First-principles data

Q: What does DFT (r2SCAN) give for monoclinic Cu2MnS3 [No. 12]?
A: The Cu 3d PDOS per atom integrated over occupied states is 9.6, the occupied Cu 3d band centre relative to EF is -2.72 eV, the Mn 3d PDOS per atom integrated over occupied states is 5.3, the occupied Mn 3d band centre relative to EF is -3.36 eV, the S 3p PDOS per atom integrated over occupied states is 4.8 and the occupied S 3p band centre relative to EF is -3.73 eV.

Q: What does DFT (r2SCAN) give for monoclinic K2Be2F7 [No. 12]?
A: The K 3p PDOS per atom integrated over occupied states is 6.0, the occupied K 3p band centre relative to EF is -9.86 eV, the F 2p PDOS per atom integrated over occupied states is 5.6 and the occupied F 2p band centre relative to EF is -2.21 eV.

Q: What does DFT (r2SCAN) give for monoclinic K2ZrGe2O6 [No. 12]?
A: The Ge 4p PDOS per atom integrated over occupied states is 1.3, the germanium 4p band centre (filled states only, valence band top at zero) is -4.03 eV, the O 2p PDOS per atom integrated over occupied states is 5.0 and the oxygen 2p band centre (filled states only, valence band top at zero) is -2.69 eV.

Q: What does r²SCAN+U+rVV10 give for trigonal CoRe2O8 [No. 164]?
A: The Co 3d PDOS per atom integrated over occupied states is 7.1, the cobalt 3d band centre (filled states only, valence band top at zero) is -2.38 eV, the Re 5d PDOS per atom integrated over occupied states is 3.9, the rhenium 5d band centre (filled states only, valence band top at zero) is -5.37 eV, the O 2p PDOS per atom integrated over occupied states is 4.7 and the oxygen 2p band centre (filled states only, valence band top at zero) is -3.24 eV.

Task: estimate the DFT (r2SCAN) result for orthorhombic ScTiIn [No. 63].
Answer: Sc 3d PDOS per atom integrated over occupied states 1.9, occupied Sc 3d band centre relative to EF -1.30 eV, Ti 3d PDOS per atom integrated over occupied states 2.9, occupied Ti 3d band centre relative to EF -0.98 eV, In 5s PDOS per atom integrated over occupied states 1.2 and occupied In 5s band centre relative to EF -5.93 eV

Q: What does DFT (r2SCAN) give for orthorhombic V6MoGe [No. 65]?
A: The V 3d PDOS per atom integrated over occupied states is 4.0, the occupied V 3d band centre relative to EF is -1.51 eV, the Mo 4d PDOS per atom integrated over occupied states is 5.5, the occupied Mo 4d band centre relative to EF is -2.40 eV, the Ge 4s PDOS per atom integrated over occupied states is 1.3 and the occupied Ge 4s band centre relative to EF is -9.82 eV.

Task: estimate the r²SCAN+U result for monoclinic Ac2NiMnO6 [No. 12].
Answer: Ac 5f PDOS per atom integrated over occupied states 0.4, actinium 5f band centre (filled states only, valence band top at zero) -2.71 eV, O 2p PDOS per atom integrated over occupied states 4.9 and oxygen 2p band centre (filled states only, valence band top at zero) -2.60 eV

Task: estimate the r²SCAN+rVV10 result for monoclinic BiCdO2Cl [No. 11].
Answer: O 2p PDOS per atom integrated over occupied states 5.1, oxygen 2p band centre (filled states only, valence band top at zero) -2.08 eV, Cl 3p PDOS per atom integrated over occupied states 5.6 and chlorine 3p band centre (filled states only, valence band top at zero) -2.01 eV

Q: What does DFT (r2SCAN) give for tetragonal Mg2Rh2Ga [No. 127]?
A: The Rh 4d PDOS per atom integrated over occupied states is 8.7, the occupied Rh 4d band centre relative to EF is -2.65 eV, the Ga 4s PDOS per atom integrated over occupied states is 1.3, the occupied Ga 4s band centre relative to EF is -7.13 eV, the Ga 4p PDOS per atom integrated over occupied states is 2.5 and the occupied Ga 4p band centre relative to EF is -3.51 eV.

Task: estimate the DFT (r2SCAN) result for trigonal CaRhF6 [No. 149].
Answer: Rh 4d PDOS per atom integrated over occupied states 6.6, rhodium 4d band centre (filled states only, valence band top at zero) -3.30 eV, F 2p PDOS per atom integrated over occupied states 5.6 and fluorine 2p band centre (filled states only, valence band top at zero) -3.65 eV

Task: estimate the r²SCAN+rVV10 result for rhombohedral LiPb2InBr6 [No. 146].
Answer: Pb 6s PDOS per atom integrated over occupied states 2.0, lead 6s band centre (filled states only, valence band top at zero) -7.18 eV, Pb 6p PDOS per atom integrated over occupied states 1.4, In 5s PDOS per atom integrated over occupied states 1.9, indium 5s band centre (filled states only, valence band top at zero) -2.27 eV and In 5p PDOS per atom integrated over occupied states 0.8

Q: What does DFT (r2SCAN) give for tetragonal TaMn2Fe5 [No. 139]?
A: The Ta 5d PDOS per atom integrated over occupied states is 4.2, the occupied Ta 5d band centre relative to EF is -3.04 eV, the Mn 3d PDOS per atom integrated over occupied states is 5.6, the occupied Mn 3d band centre relative to EF is -3.18 eV, the Fe 3d PDOS per atom integrated over occupied states is 6.7 and the occupied Fe 3d band centre relative to EF is -2.66 eV.